(010) K<sub>2</sub>BeO<sub>2</sub> surface (P2<sub>1</sub>/c), t<sub>film</sub> = 11.5 Å by DFT-HSE06 -> VBM depth below vacuum 4.2 eV
Ta<sub>4</sub>CoIr<sub>5</sub>Al<sub>6</sub> (I-42m) by PET-OMat-S (machine-learned potential) -> polycrystalline shear modulus in the Voigt-Reuss-Hill approximation 60.01 GPa, Young's modulus E in the Hill approximation 162.9 GPa, highest Γ-point phonon frequency of the simulation cell 368.9 1/cm, mixing energy relative to Ta<sub>2</sub>Co<sub>3</sub>Al<sub>3</sub> and Ta<sub>2</sub>Ir<sub>3</sub>Al<sub>3</sub> in the P-4m2 structure -0.141 meV per atom, ν<sub>H</sub> 0.357, v<sub>L</sub> (polycrystal) 4.562 km s⁻¹
ordered Ta<sub>0.25</sub>Nb<sub>0.75</sub>Ir<sub>2</sub> (P1) by DFT-PBEsol -> density of states within about 0.4 eV of the Fermi energy 0.704 states/eV per atom, mixing energy relative to TaIr<sub>2</sub> and NbIr<sub>2</sub> in the C2/m structure 0.227 meV per atom
RuZn3 (I4/mmm) by BEEF-vdW -> theoretical energy gap 0.0 eV
(001) Nb<sub>4</sub>InTe<sub>4</sub>Se<sub>4</sub> surface (F-43m), t<sub>film</sub> = 5.5 Å by r²SCAN+D3(BJ)-ATM -> density of states within about 0.2 eV of the Fermi energy 0.826 states/eV per atom
(010) PbSnSSe surface (Cm), t<sub>film</sub> = 18.8 Å by DFT (LDA) (remark: doubtful: it includes the strain energy of another functional's geometry) -> surface energy 0.4 J m-2
Ga<sub>7</sub>P<sub>6</sub>Sb (R3m), neutral antimony on the gallium site (Sb<sub>Ga</sub>) (site 4 of 7), 42-atom simulation cell, with respect to the elemental phases by DFT-HSE06 (remark: doubtful: it includes the strain energy of another functional's geometry) -> defect formation enthalpy ΔH<sub>f</sub> 3.3 eV
ZrS<sub>2</sub> (P6<sub>3</sub>mc), chlorine substitutional on sulfur (Cl<sub>S</sub>) (site 1 of 2), 1/16 substitution by rVV10 -> theoretical largest energy gap near the Fermi level 0.834 eV, theoretical HOMO-LUMO energy gap ΔE<sub>HL</sub> 0.000 eV [expt.: undoped ZrS2 (P-3m1): band gap = 1.7 eV]
(11-20) SrHOBr surface (P6<sub>3</sub>mc), t<sub>film</sub> = 10.4 Å by WC -> VBM depth below vacuum 6.1 eV
Fe<sub>2</sub>NiB<sub>2</sub> (Immm) by DFT-r2SCAN (remark: doubtful: it includes the strain energy of another functional's geometry) -> mixing energy relative to Fe<sub>3</sub>B<sub>2</sub> and Ni<sub>3</sub>B<sub>2</sub> in the Immm structure -35.12 meV per atom
Ba<sub>5</sub>SrLa<sub>2</sub>In<sub>8</sub> (I4/mmm) by HSEsol -> theoretical energy gap 0.0 eV
AgBiF<sub>4</sub> (P4/mmm) by DFT-HSE06 -> mean atomic volume 16 Å³/atom
Gd<sub>2</sub>Ni<sub>12</sub>As<sub>7</sub> (P-6), scandium substitutional on gadolinium (Sc<sub>Gd</sub>) (18-fold site), 1/4 substitution by DFT-r2SCAN -> ΔE<sub>sub</sub> 0.4 eV
FeSb<sub>2</sub>O<sub>6</sub> (P4<sub>2</sub>/mnm) by DFT-r2SCAN -> magnetic moment per atom 0.5 μ_B/atom
KH<sub>8</sub>N<sub>3</sub> (C222<sub>1</sub>), neutral potassium vacancy (V<sub>K</sub>), supercell size: 48 atoms by DFT-r2SCAN (remark: doubtful: the result may have an error that comes from the set-up or the analysis) -> mean radial displacement of the defect's first coordination shell (positive outward) 0.075 Å
Nb<sub>5</sub>Si<sub>4</sub> (P6<sub>3</sub>/mcm), neutral silicon vacancy (V<sub>Si</sub>) (8-fold site), 36-atom supercell, Nb-rich conditions by DFT-HSE06 (remark: doubtful: it includes the strain energy of another functional's geometry) -> defect formation enthalpy ΔH<sub>f</sub> -1.6 eV
(11-20) Mo<sub>2</sub>CoNi<sub>2</sub>Si<sub>4</sub> surface (P-3m1), t<sub>film</sub> = 3.8 Å by DFT-HSE06 -> work function φ 4.7 eV
ordered Sn<sub>0.25</sub>Ge<sub>0.75</sub>P (C2/m) by rev-vdW-DF2 -> mean atomic volume 23 Å³/atom
PdNi<sub>3</sub>GeSi (P3m1) by DFT-PBEsol -> density of states within about 0.2 eV of the Fermi energy 0.552 states/eV per atom, polycrystalline shear modulus in the Voigt-Reuss-Hill approximation 57.11 GPa, Young's modulus E in the Hill approximation 156.6 GPa, single-crystal elastic constant C11 315.7 GPa, single-crystal elastic constant C12 206.9 GPa, single-crystal elastic constant C13 139.7 GPa
Sr<sub>2</sub>Cu<sub>2</sub>SiGe<sub>3</sub> (Pm) by HSE12s -> density of states within about 0.4 eV of the Fermi energy 0.265 states/eV per atom
Hf<sub>2</sub>TiGe<sub>2</sub> (P4/mbm), neutral carbon interstitial (C<sub>i</sub>), supercell size: 30 atoms by DFT-r2SCAN -> density of states within about 0.4 eV of the Fermi energy 0.583 states/eV per atom
Ni<sub>7</sub>Li<sub>4</sub>Cu (Pm) by DFT-r2SCAN -> mean atomic volume 11 Å³/atom
Au<sub>6</sub>Si (P4/mmm) by AM05 -> density of states within about 0.4 eV of the Fermi energy 0.322 states/eV per atom
Au<sub>4</sub>In<sub>4</sub>Sn<sub>3</sub>Sb (P1), neutral gold vacancy (V<sub>Au</sub>) (next to 5 In and 3 Sn), 36-atom simulation cell, with respect to the elemental phases by r²SCAN+SOC (remark: doubtful: it includes the strain energy of another functional's geometry) -> defect formation enthalpy ΔH<sub>f</sub> 1.1 eV